With r2SCAN+rVV10, we obtain for Si on Sb's site in Al4Sb3As (P-43m) (an ordered alloy) a Bader charge on Si for defect charge state q = 0 of -2.14 e and a Bader charge on Si for defect charge state q = -1 of -2.33 e.

Calculations on substitutional Si_Ti in the TiN(001)-electrode/a-HfO2/TiN(001)-electrode stack (topmost electrode plane facing the oxide at interface 1, 5 N + 1 O ligands, Ns = 8.6×10¹³ cm⁻²) with GGA-PBEsol (remark: one site in one model) yield an atoms-in-molecules (AIM) net charge on the silicon atom of 2.96 e.